Calculated properties

SiH2I2* dissociation into SiH2I* and I* on the Si-terminated C49-TiSi2(021) surface (a < c < b) | harmonic transition-state theory on rev-vdW-DF2 (remark: this method missed its lab check on barriers; it probably has a faster way to split; the saddle is mainly another motion than the bond's breaking; further bonds break past the saddle) | decadic logarithm of the forward rate coefficient in s⁻¹ at 200 °C: 12.1 | decadic logarithm of the forward rate coefficient in s⁻¹ at 300 °C: 12.1 | decadic logarithm of the forward rate coefficient in s⁻¹ at 400 °C: 12.1 | log10 of the backward rate constant in site⁻¹ s⁻¹ at 300 °C and unit coverages: -1.5 | log10 of the reaction probability per gas-surface collision at 300 °C: -0.8
gaseous Al2Me6, name: trimethylaluminium dimer | CCSD(T)//ωB97X-D3(BJ) | VIE: 9.73 eV | adiabatic ionization energy: 8.54 eV
CH4 on an initially clean (100) surface of MgO, adsorbed without dissociation, 0.71/nm² | HSE06-D3//r2SCAN+rVV10 | ΔE_ads (negative means binding): -0.24 eV
dissociation of SiI3N(C(CH3)(NCH3))(CH3)* into Me-amd* and SiI3* on the Ni-terminated δ-Ni2Si(100) surface (axes b < a < c), Me-amd: N,N'-dimethylacetamidinate | r2SCAN+rVV10//rev-vdW-DF2 (remark: the same calculation in rev-vdW-DF2 missed its lab check; a lower, chelated state may have been missed; the path may rise further; only an estimate, as no saddle converged; further bonds break past the saddle) | forward barrier E_a,fwd, referenced to the adsorbed reactant: 0.09 eV
fluorine-decorated oxygen vacancy close to the a-Al2O3/bixbyite-In2O3(001) interface, in bixbyite In2O3, 7.3 Å from interface 1 | r2SCAN (remark: one site in one model; not checked against measurements) | binding energy (positive if bound) relative to interstitial F 7.2 Å into the bixbyite In2O3 (Fermi level at the VBM of bixbyite In2O3): 2.05 eV | binding energy (positive if bound) relative to interstitial F 7.2 Å into the bixbyite In2O3 (Fermi level at mid-gap of bixbyite In2O3): 3.17 eV | binding energy (positive if bound) relative to interstitial F 7.2 Å into the bixbyite In2O3 (Fermi level at the CBM of bixbyite In2O3): 3.17 eV
aqueous ligand exchange reaction [TiF5(OH)]²⁻ + HF → [TiF6]²⁻ + H2O | ωB97M-V/C-PCM//B3LYP-D4 with no outer waters (remark: not checked against measurements, and ωB97M-V/SMD's mean absolute error on binding constants is 8.1 log units) | base-10 logarithm of the equilibrium constant at 25 °C: 11.5
organosilicate glass (SiCOH) with CH3/Si = 1 (Si22C22O33H66 model), one H2 molecule, in the limiting constriction of one cell, whose centre lies 1.32 Å from the nearest atom of the undistorted network, shortest contact 2.02 Å for H···H | r2SCAN on r2SCAN+rVV10 geometries (remark: not checked against measurements; the glass is a bond-switching model) | permeation activation energy E_P (maximum along the most favorable pathway through the glass, measured from the free gas): 0.37 eV | diffusion barrier (highest point on the lowest-barrier path through the glass, relative to the lowest-energy site): 0.37 eV
CH2CHCCH adsorbed on Mo(321) | rev-vdW-DF2 (remark: this method missed its lab check on binding energies) | Gibbs free energy change on adsorption (harmonic) at 200 °C and 10 Pa: -3.60 eV | Gibbs free energy change on adsorption (harmonic) at 300 °C and 10 Pa: -3.29 eV | Gibbs free energy change on adsorption (harmonic) at 400 °C and 10 Pa: -2.98 eV